{"formula": "Ba3Ga2O5Cl2", "sg": "I4/mmm, #139", "xc": "r2SCAN meta-GGA", "proportion of oxygen p states at the valence band edge [%]": 95}